Relaxed structures from a DFT study of interstitial H near the interface of amorphous ZrO2 on amorphous Al2O3

They can include metastable forms and reference structures, such as a clean host or a free molecule. Learned potentials proposed many of the starting structures, and made any amorphous part.

A periodic cell (Al52HO158Zr40, charge +2, net moment 1 μB), relaxed in r2SCAN:
251
Lattice="11 0 0 0 11 0 0 0 23.5601" pbc="T T T"
O 0.745 4.467 0.097
Zr 0.054 6.519 0.092
Al 3.317 7.076 0.063
Zr 1.155 9.432 0.357
O 2.379 0.101 0.549
Zr 4.637 2.255 0.454
O 9.65 3.055 0.488
O 3.744 5.343 0.539
O 7.173 7.27 0.46
Zr 8.134 1.808 0.807
Zr 4.51 9.923 0.984
O 10.141 8.22 1.084
Zr 8.115 8.877 1.132
O 1.651 7.523 1.222
O 4.429 7.685 1.402
O 7.486 4.949 1.49
O 8.607 10.963 1.484
O 0.944 1.898 1.605
O 6.321 9.765 1.76
Zr 5.393 5.676 1.86
O 4.246 1.102 2.056
O 5.018 3.624 2.052
Zr 0.065 3.723 2.107
O 10.335 5.778 2.077
O 0.846 9.791 2.371
O 6.934 1.648 2.575
Zr 2.15 0.539 2.743
O 3.423 9.82 2.681
Zr 10.91 7.875 3.003
O 1.61 4.122 3.218
O 8.524 8.994 3.2
Zr 8.381 5.299 3.254
O 6.797 6.676 3.323
Zr 3.227 7.868 3.274
O 4.12 6.036 3.439
Zr 7.432 10.825 3.364
O 9.524 3.475 3.484
Zr 5.08 2.295 3.658
O 1.564 6.889 3.73
O 0.602 0.916 4.185
O 3.19 1.445 4.318
O 7.079 4.038 4.278
O 9.472 6.885 4.303
H 0.613 1.823 4.528
O 8.917 0.545 4.599
Zr 2.629 5.027 4.643
O 6.253 9.635 4.572
O 4.409 3.849 4.721
O 0.194 8.869 4.823
Zr 7.497 7.931 4.854
O 6.478 1.564 5.138
Zr 8.383 2.548 5.087
O 3.659 8.352 5.17
Zr 10.551 10.615 5.482
O 1.956 3.401 5.855
O 7.35 6.112 5.919
Zr 5.78 4.738 5.999
O 8.977 9.014 5.955
O 1.335 5.975 6.086
Zr 10.523 7.249 6.191
O 4.469 0.442 6.277
O 10.113 2.374 6.279
O 9.909 5.252 6.328
Zr 4.881 9.465 6.268
Zr 2.744 1.565 6.516
O 3.971 5.823 6.461
O 1.465 10.981 6.634
O 7.465 3.427 6.779
O 6.592 8.46 6.756
Zr 0.499 4.159 7.069
O 4.703 3.124 7.203
Zr 6.02 1.488 7.347
O 0.973 8.178 7.387
O 8.026 0.836 7.495
O 10.147 10.54 7.549
Zr 2.688 6.893 7.604
Zr 8.296 5.263 7.709
Zr 7.968 9.733 7.658
O 9.28 7.256 7.897
O 3.65 8.823 7.985
O 1.13 2.372 8.061
O 6.225 5.233 8.078
O 5.932 10.503 8.095
Zr 9.839 1.68 8.243
Zr 0.97 9.921 8.431
O 9.838 3.871 8.491
O 1.392 5.446 8.482
O 3.449 0.992 8.565
Zr 4.913 4.085 9.061
O 6 2.307 9.304
O 3.888 6.104 9.423
O 0.083 0.65 9.619
O 8.465 9.402 9.568
Zr 4.293 10.052 9.582
O 8.425 5.626 9.742
O 3.04 3.674 9.764
Zr 2.054 1.803 9.869
Zr 9.439 7.442 9.998
O 1.932 7.527 10.02
O 0.1 8.722 10.011
O 2.217 10.403 10.021
O 9.029 2.113 10.076
O 5.827 8.527 10.112
Zr 1.951 5.368 10.435
O 0.74 3.701 10.668
Zr 9.54 4.051 10.651
O 5.667 10.947 10.829
Zr 4.655 7.155 11.03
O 5.493 4.062 11.118
O 10.655 6.064 11.093
Zr 7.244 9.682 11.224
Zr 5.611 1.895 11.319
O 3.652 1.616 11.407
O 3.662 8.88 11.352
Zr 10.104 0.873 11.526
Zr 1.523 9.005 11.623
O 8.456 7.93 11.657
O 1.218 1.458 11.849
O 8.076 0.465 11.948
O 3.141 6.088 12.072
O 8.201 4.38 12.168
O 6.24 6.547 12.184
O 10.124 2.763 12.31
Al 6.511 4.796 12.313
O 10.881 10.096 12.301
Al 0.837 3.202 12.414
Al 2.72 1.267 12.933
Al 10.76 6.296 12.893
O 1.085 7.493 13.028
O 6.358 2.138 13.146
O 0.689 4.824 13.206
Al 7.561 7.367 13.157
O 6.916 9.116 13.161
O 2.089 10.46 13.325
O 2.23 2.955 13.534
Al 8.016 1.381 13.601
O 9.097 6.305 13.664
O 9.769 0.758 13.837
Al 2.725 6.633 13.775
O 4.182 0.667 13.874
O 6.644 4.732 14.067
O 3.5 8.223 14.137
Al 0.285 10.689 14.054
Al 8.406 4.566 14.176
Al 3.512 10.016 14.408
O 8.614 2.839 14.521
O 4.382 5.946 14.585
Al 5.524 1.428 14.748
O 7.04 0.423 14.769
Al 1.536 4.09 14.853
O 6.778 7.373 14.917
Al 6.854 9.663 14.856
O 0.845 1.207 15.026
Al 10.205 2.134 15.088
O 1.971 5.83 15.239
Al 4.881 7.594 15.179
Al 5.406 4.73 15.294
O 5.152 9.502 15.408
O 10.808 9.654 15.392
O 5.157 3.001 15.524
O 10.819 3.85 15.458
O 8.24 9.172 15.834
O 2.92 10.684 15.937
O 8.427 5.244 15.979
Al 8.213 7.321 16.115
Al 2.159 1.29 16.22
O 2.346 3.152 16.172
O 9.999 7.085 16.367
O 9.642 1.218 16.502
Al 9.317 10.421 16.54
Al 10.238 5.192 16.604
O 5.196 0.862 16.74
Al 0.069 8.464 16.676
O 4.369 7.414 16.865
Al 2.239 6.235 16.989
O 5.874 4.94 17.065
Al 4.352 10.311 17.056
Al 5.467 2.506 17.235
O 1.643 7.917 17.322
O 7.218 2.837 17.512
Al 7.651 4.643 17.504
O 0.711 5.488 17.532
Al 8.5 1.66 17.742
O 7.38 7.218 17.704
O 10.338 9.689 17.812
O 8.008 10.981 17.82
O 2.523 1.499 17.921
Al 2.545 3.352 17.947
O 3.207 5.167 18.045
Al 5.648 7.712 18.017
O 9.567 4.34 18.084
O 5.612 9.481 18.146
O 3.071 10.063 18.385
O 4.415 3.137 18.559
Al 4.916 5.016 18.622
Al 2.186 8.656 18.846
Al 7 10.181 18.976
O 1.173 3.517 19.108
Al 0.159 5.022 19.208
O 7.617 5.108 19.246
O 9.102 2.052 19.321
Al 2.693 0.473 19.448
O 5.348 6.628 19.365
Al 10.703 10.361 19.412
Al 8.016 6.929 19.478
O 9.751 6.829 19.646
O 0.866 0.613 19.72
Al 8.814 3.829 19.771
O 7.659 8.784 19.794
O 0.719 8.977 19.806
O 1.143 6.22 20.14
O 3.075 7.905 20.146
O 6.696 0.415 20.277
Al 1.001 2.286 20.365
O 5.343 4.431 20.408
O 2.757 1.975 20.453
Al 3.986 3.191 20.55
Al 0.034 7.542 20.561
O 9.446 10.771 20.56
Al 8.259 1.279 20.727
O 10.275 4.21 20.71
O 3.763 10.608 20.78
Al 2.707 6.292 20.974
O 7.85 3.051 21.082
Al 5.711 6.062 21.165
O 7.302 6.886 21.245
O 2.989 4.505 21.302
Al 3.982 8.848 21.383
Al 5.28 0.279 21.471
Al 7.258 8.627 21.522
O 5.073 2.208 21.575
Al 6.367 3.448 21.841
O 5.673 9.344 21.771
O 4.329 6.93 21.93
O 0.45 2.369 22.067
O 0.068 8.05 22.271
Al 9.538 10.615 22.314
O 8.459 0.99 22.498
Al 10.35 3.81 22.518
O 6.311 5.05 22.604
O 1.97 6.319 22.63
O 8.431 9.289 22.656
O 9.421 5.46 22.9
O 3.135 8.877 23.044
Al 2.497 4.505 23.064
O 0.083 10.931 23.059
O 5.131 0.371 23.265
Al 1.305 1.48 23.439
O 2.785 2.737 23.381
Al 7.739 5.729 23.403
O 6.569 2.7 23.502

A periodic cell (Al52HO158Zr40, net moment 1 μB), relaxed in r2SCAN:
251
Lattice="11 0 0 0 11 0 0 0 23.5601" pbc="T T T"
O 0.703 4.492 0.118
Zr 0.027 6.539 0.145
Al 3.281 7.119 0.058
Zr 4.618 2.255 0.423
Zr 1.112 9.446 0.366
O 9.618 3.09 0.514
O 3.728 5.394 0.527
O 7.088 7.227 0.511
O 2.309 0.133 0.559
Zr 8.124 1.798 0.82
Zr 4.47 9.973 1.005
O 10.097 8.257 1.056
Zr 8.046 8.88 1.066
O 1.675 7.536 1.233
O 4.378 7.758 1.389
O 8.572 10.933 1.422
O 7.443 4.955 1.589
O 0.827 1.905 1.652
O 6.3 9.783 1.734
Zr 5.349 5.774 1.863
O 4.341 1.073 1.986
O 5.003 3.669 1.991
O 10.243 5.829 2.104
Zr 0.004 3.788 2.153
O 0.779 9.771 2.385
O 6.958 1.633 2.593
O 3.349 9.867 2.682
Zr 2.074 0.575 2.755
O 1.752 4.236 2.903
Zr 10.671 8 3.061
O 8.495 8.931 3.121
Zr 3 7.921 3.216
Zr 8.264 5.309 3.41
O 3.956 6.135 3.366
O 6.658 6.684 3.36
Zr 7.386 10.775 3.379
O 9.435 3.512 3.524
Zr 5.153 2.4 3.6
O 1.311 6.98 3.835
O 3.28 1.579 4.112
O 6.918 3.918 4.236
O 9 0.642 4.284
H 0.167 4.816 4.299
O 9.4 6.924 4.387
O 0.961 0.717 4.458
Zr 2.574 5.011 4.535
O 6.096 9.593 4.484
O 4.353 3.929 4.684
Zr 7.463 7.938 4.883
O 10.978 8.918 4.945
Zr 8.323 2.463 5.041
O 3.442 8.414 5.118
O 6.424 1.471 5.162
Zr 10.419 10.779 5.542
O 1.776 3.408 5.609
O 7.506 5.971 5.713
O 8.585 9.484 5.737
Zr 2.319 1.413 5.965
Zr 5.767 4.782 5.979
Zr 10.839 7.154 6.125
O 1.56 5.943 6.169
Zr 4.76 9.451 6.156
O 4.132 0.42 6.297
O 10.05 1.957 6.272
O 10.155 5.164 6.314
O 4.138 5.949 6.452
O 7.716 3.43 6.736
O 6.478 8.311 6.667
O 1.298 10.855 6.78
O 4.844 3.272 7.182
Zr 0.729 4.126 7.21
Zr 5.75 1.428 7.409
O 1.074 8.101 7.477
O 7.788 0.794 7.58
Zr 8.46 5.218 7.559
Zr 7.808 9.681 7.599
O 9.936 10.47 7.611
Zr 2.85 6.912 7.69
O 9.375 7.293 7.696
O 1.599 2.34 7.898
O 5.818 10.373 7.934
O 6.4 5.306 7.969
O 3.738 8.762 7.966
Zr 9.546 1.617 8.24
O 10.011 3.731 8.44
Zr 0.76 9.886 8.481
O 1.527 5.451 8.552
O 3.99 1.022 8.894
Zr 5.083 4.222 9.03
O 6.181 2.426 9.207
O 4.087 6.071 9.426
O 0.03 0.777 9.521
O 8.399 9.284 9.504
Zr 4.319 10.064 9.543
O 8.579 5.573 9.593
Zr 2.251 1.789 9.787
O 3.208 3.66 9.789
O 2.204 10.441 9.847
Zr 9.479 7.438 9.928
O 8.921 2.163 10.123
O 0.058 8.731 10.066
O 5.796 8.507 10.153
O 2.286 7.424 10.29
Zr 2.111 5.349 10.504
O 0.819 3.712 10.647
Zr 9.603 4.043 10.624
O 5.843 10.964 10.694
Zr 5.635 1.905 11.106
O 5.605 4.063 11.066
O 10.668 6.07 11.095
Zr 4.494 7.279 11.079
Zr 7.291 9.62 11.202
Zr 10.196 0.846 11.463
O 3.716 1.615 11.458
O 3.694 9.125 11.465
O 8.467 7.853 11.613
Zr 1.576 8.958 11.589
O 1.297 1.438 11.768
O 8.229 0.339 11.944
O 8.257 4.464 12.155
O 3.26 5.923 12.203
O 6.185 6.574 12.21
O 10.177 2.723 12.273
Al 6.534 4.841 12.282
O 10.953 10.108 12.308
Al 0.887 3.171 12.373
Al 2.75 1.225 12.917
O 6.482 2.118 12.938
Al 10.787 6.285 12.875
O 1.149 7.46 13.03
Al 7.565 7.354 13.133
O 0.693 4.785 13.208
O 6.97 9.106 13.177
O 2.122 10.47 13.402
Al 8.122 1.347 13.521
O 2.231 2.902 13.547
O 9.123 6.322 13.693
O 4.257 0.644 13.827
Al 2.768 6.592 13.81
O 9.822 0.745 13.868
O 6.629 4.635 14.045
Al 8.416 4.56 14.14
O 3.567 8.192 14.142
Al 0.327 10.679 14.066
Al 5.63 1.539 14.407
Al 3.59 10.015 14.428
O 8.652 2.829 14.465
O 7.036 0.474 14.723
O 4.393 5.875 14.665
Al 1.536 4.078 14.842
Al 6.863 9.706 14.845
O 6.786 7.316 14.911
O 0.861 1.196 15.081
Al 10.226 2.121 15.096
O 1.96 5.821 15.248
Al 4.923 7.542 15.188
Al 5.412 4.626 15.306
O 5.194 9.496 15.444
O 10.821 9.637 15.399
O 10.838 3.829 15.486
O 5.224 2.832 15.555
O 8.233 9.178 15.829
O 8.43 5.207 15.966
O 3.056 10.777 15.951
Al 8.207 7.308 16.089
Al 2.192 1.322 16.227
O 2.395 3.181 16.171
O 9.982 7.075 16.385
O 9.641 1.218 16.507
Al 9.328 10.417 16.542
Al 10.241 5.181 16.605
Al 0.058 8.449 16.683
O 4.326 7.368 16.853
Al 2.257 6.238 16.989
O 5.853 4.888 17.062
Al 4.35 10.296 17.168
Al 5.496 2.415 17.323
O 1.628 7.909 17.331
O 5.277 0.744 17.413
O 7.241 2.843 17.532
Al 7.642 4.649 17.501
O 0.714 5.489 17.534
O 7.357 7.16 17.674
Al 8.505 1.651 17.751
O 10.345 9.685 17.816
O 8.021 10.97 17.809
O 2.468 1.531 17.935
Al 2.522 3.374 17.962
Al 5.616 7.628 18.002
O 9.571 4.357 18.1
O 3.186 5.17 18.074
O 5.549 9.354 18.203
O 2.979 10.059 18.386
O 4.393 3.156 18.586
Al 4.898 4.977 18.633
Al 2.135 8.645 18.866
Al 6.908 10.218 18.906
O 1.147 3.53 19.132
Al 0.134 5.037 19.211
O 7.602 5.106 19.244
O 9.117 2.049 19.326
Al 2.671 0.49 19.441
O 5.31 6.582 19.36
Al 10.681 10.362 19.422
Al 8.004 6.941 19.452
O 9.736 6.83 19.647
O 0.843 0.616 19.738
O 7.669 8.826 19.707
Al 8.798 3.829 19.771
O 0.68 8.972 19.834
O 3.049 7.903 20.148
O 1.122 6.226 20.151
O 6.688 0.414 20.271
Al 0.976 2.29 20.383
O 5.331 4.426 20.445
O 2.729 1.983 20.469
Al 3.96 3.199 20.566
Al 0.005 7.535 20.59
O 9.434 10.775 20.573
Al 8.246 1.272 20.719
O 10.239 4.233 20.731
O 3.739 10.62 20.749
Al 2.688 6.293 20.987
O 7.819 3.038 21.056
Al 5.704 6.071 21.175
O 7.261 6.936 21.179
O 2.966 4.509 21.33
Al 5.259 0.281 21.438
Al 7.236 8.674 21.414
Al 3.954 8.865 21.368
O 5.05 2.214 21.582
O 5.651 9.352 21.703
Al 6.356 3.455 21.839
O 4.31 6.942 21.928
O 0.413 2.388 22.085
O 0.042 8.053 22.293
Al 9.5 10.617 22.324
O 8.441 1.004 22.493
Al 10.323 3.839 22.538
O 6.35 5.06 22.601
O 1.935 6.335 22.635
O 8.385 9.277 22.604
O 9.39 5.487 22.935
O 3.095 8.916 23.02
Al 2.468 4.53 23.101
O 0.035 10.94 23.076
O 5.092 0.356 23.217
O 2.732 2.757 23.426
Al 1.244 1.513 23.48
O 6.569 2.696 23.499
Al 7.727 5.683 23.518

A periodic cell (Al52HO158Zr40, net moment 1 μB), relaxed in r2SCAN:
251
Lattice="11 0 0 0 11 0 0 0 23.5601" pbc="T T T"
Al 7.748 5.639 0.036
O 0.723 4.494 0.095
Al 3.326 7.098 0.089
Zr 0.042 6.546 0.163
O 9.614 3.075 0.444
Zr 1.12 9.449 0.393
Zr 4.621 2.24 0.459
O 3.755 5.368 0.545
O 7.132 7.208 0.537
O 2.33 0.121 0.573
Zr 8.119 1.807 0.852
O 10.122 8.305 1.049
Zr 4.465 9.933 1.043
Zr 8.044 8.878 1.075
O 1.674 7.543 1.288
O 4.39 7.721 1.444
O 8.569 10.944 1.443
O 0.904 1.942 1.621
O 7.407 4.896 1.64
O 6.3 9.769 1.75
Zr 5.38 5.715 1.939
O 4.935 3.617 2.046
O 4.229 1.076 2.053
Zr 10.968 3.784 2.08
O 10.291 5.876 2.114
O 0.783 9.821 2.411
O 6.857 1.578 2.558
O 3.342 9.823 2.72
Zr 2.116 0.579 2.761
Zr 10.652 8.032 3.049
O 8.51 8.925 3.128
O 1.524 4.206 3.186
O 9.432 3.396 3.346
Zr 2.991 7.877 3.268
O 3.911 6.068 3.407
O 6.637 6.684 3.4
Zr 7.388 10.783 3.411
Zr 8.316 5.267 3.521
Zr 5.097 2.327 3.642
O 1.256 7.04 3.932
O 8.984 0.693 4.249
O 6.788 3.888 4.206
O 0.664 0.969 4.253
O 3.197 1.478 4.291
O 9.411 6.962 4.433
H 0.676 1.897 4.538
O 6.094 9.534 4.477
Zr 2.599 4.956 4.627
O 4.309 3.843 4.742
Zr 7.462 7.921 4.863
O 10.962 9.008 4.947
Zr 8.334 2.562 4.98
O 6.493 1.437 5.137
O 3.479 8.338 5.177
Zr 10.354 10.83 5.512
O 7.479 5.938 5.718
O 8.541 9.587 5.708
O 1.837 3.331 5.771
Zr 5.774 4.698 5.973
Zr 10.865 7.173 6.071
O 4.398 0.375 6.219
O 1.536 5.912 6.181
Zr 4.825 9.398 6.169
O 10.028 2.027 6.263
O 10.124 5.196 6.298
Zr 2.693 1.51 6.455
O 4.106 5.854 6.501
O 7.549 3.397 6.738
O 6.528 8.292 6.697
O 1.431 10.988 6.704
O 4.737 3.14 7.175
Zr 0.662 4.158 7.211
Zr 5.939 1.426 7.322
O 1.114 8.126 7.422
O 7.907 0.778 7.641
Zr 8.416 5.224 7.553
Zr 7.863 9.657 7.609
O 10.04 10.469 7.572
Zr 2.857 6.888 7.696
O 9.347 7.358 7.67
O 1.372 2.382 8.041
O 6.353 5.227 7.994
O 3.752 8.761 8.001
O 5.885 10.399 7.973
Zr 9.661 1.627 8.253
O 9.92 3.774 8.425
Zr 0.84 9.886 8.422
O 3.661 0.994 8.581
O 1.488 5.474 8.566
Zr 5.009 4.144 9.024
O 6.075 2.338 9.226
O 4.063 6.035 9.424
O 8.448 9.342 9.535
Zr 4.304 10.096 9.525
O 0.039 0.724 9.574
O 8.57 5.623 9.577
Zr 2.154 1.788 9.836
O 3.146 3.646 9.812
Zr 9.491 7.472 9.907
O 2.197 10.425 9.892
O 0.095 8.746 9.995
O 8.95 2.165 10.112
O 5.799 8.521 10.134
O 2.29 7.425 10.283
Zr 2.075 5.36 10.519
Zr 9.578 4.067 10.621
O 0.772 3.715 10.655
O 5.812 10.979 10.653
Zr 4.485 7.278 11.046
O 5.592 4.036 11.065
O 10.669 6.09 11.087
Zr 5.684 1.898 11.18
Zr 7.269 9.628 11.185
O 3.733 1.545 11.384
O 3.704 9.127 11.441
Zr 10.153 0.851 11.491
O 8.462 7.87 11.595
Zr 1.575 8.978 11.559
O 1.279 1.449 11.801
O 8.162 0.393 11.95
O 8.23 4.465 12.138
O 3.264 5.938 12.198
O 6.177 6.584 12.191
O 10.153 2.737 12.287
Al 6.51 4.851 12.278
O 10.937 10.105 12.302
Al 0.864 3.183 12.387
Al 2.764 1.235 12.897
Al 10.789 6.303 12.871
O 6.473 2.156 13.015
O 1.151 7.472 13.02
Al 7.562 7.364 13.115
O 0.698 4.803 13.2
O 6.974 9.122 13.164
O 2.126 10.481 13.381
O 2.25 2.923 13.524
Al 8.108 1.365 13.556
O 9.119 6.326 13.673
O 4.259 0.663 13.822
Al 2.767 6.61 13.804
O 9.815 0.75 13.861
O 6.628 4.668 14.045
Al 8.411 4.576 14.141
O 3.565 8.207 14.14
Al 0.331 10.684 14.059
Al 3.584 10.024 14.42
Al 5.621 1.536 14.471
O 8.655 2.847 14.482
O 7.038 0.471 14.745
O 4.397 5.896 14.667
Al 1.552 4.087 14.84
Al 6.872 9.697 14.845
O 6.793 7.347 14.904
O 0.866 1.21 15.064
Al 10.234 2.134 15.098
O 1.965 5.832 15.246
Al 4.922 7.561 15.19
Al 5.418 4.652 15.314
O 5.195 9.509 15.434
O 10.835 9.652 15.403
O 10.85 3.842 15.478
O 5.22 2.866 15.567
O 8.246 9.187 15.831
O 3.045 10.771 15.944
O 8.434 5.229 15.962
Al 8.216 7.319 16.09
Al 2.193 1.323 16.225
O 2.397 3.181 16.167
O 9.995 7.088 16.378
O 9.649 1.229 16.508
Al 10.249 5.19 16.603
Al 9.334 10.428 16.551
Al 0.07 8.462 16.69
O 4.342 7.396 16.859
Al 2.257 6.244 16.992
O 5.867 4.909 17.067
Al 4.362 10.296 17.153
O 5.273 0.763 17.33
Al 5.502 2.433 17.326
O 1.639 7.917 17.34
O 7.248 2.852 17.533
Al 7.655 4.659 17.503
O 0.716 5.5 17.539
O 7.373 7.176 17.68
Al 8.515 1.664 17.756
O 10.353 9.697 17.824
O 8.029 10.984 17.813
O 2.48 1.532 17.933
Al 2.535 3.376 17.963
Al 5.63 7.643 18.013
O 9.569 4.358 18.087
O 3.198 5.173 18.059
O 5.576 9.375 18.201
O 3.008 10.06 18.392
O 4.407 3.164 18.59
Al 4.907 4.988 18.639
Al 2.155 8.65 18.878
Al 6.937 10.221 18.923
O 1.154 3.538 19.128
Al 0.144 5.051 19.22
O 7.614 5.115 19.245
O 9.123 2.056 19.333
Al 2.692 0.489 19.446
O 5.313 6.59 19.364
Al 10.692 10.367 19.436
Al 8.027 6.949 19.456
O 9.763 6.83 19.642
O 0.864 0.615 19.736
O 7.707 8.84 19.715
Al 8.8 3.834 19.774
O 0.693 8.975 19.837
O 1.144 6.229 20.166
O 3.063 7.915 20.172
O 6.696 0.419 20.28
Al 0.998 2.29 20.372
O 2.752 1.989 20.459
O 5.348 4.428 20.456
Al 3.981 3.201 20.58
Al 0.024 7.539 20.6
O 9.454 10.794 20.593
Al 8.255 1.279 20.737
O 10.243 4.254 20.723
O 3.75 10.622 20.773
Al 2.709 6.305 21.008
O 7.833 3.042 21.069
Al 5.735 6.07 21.189
O 7.274 6.95 21.163
O 2.982 4.519 21.328
Al 7.259 8.679 21.421
Al 3.975 8.866 21.395
Al 5.273 0.281 21.472
O 5.067 2.208 21.596
O 5.674 9.36 21.716
Al 6.371 3.454 21.862
O 4.339 6.941 21.944
O 0.437 2.393 22.067
O 0.069 8.055 22.302
Al 9.508 10.631 22.349
O 8.425 1 22.515
Al 10.336 3.846 22.514
O 6.395 5.062 22.604
O 8.402 9.28 22.616
O 1.968 6.347 22.664
O 9.406 5.491 22.964
Al 2.495 4.529 23.096
O 3.129 8.899 23.058
O 0.057 10.949 23.082
O 5.085 0.344 23.263
O 2.767 2.752 23.396
Al 1.271 1.511 23.464
O 6.556 2.697 23.521
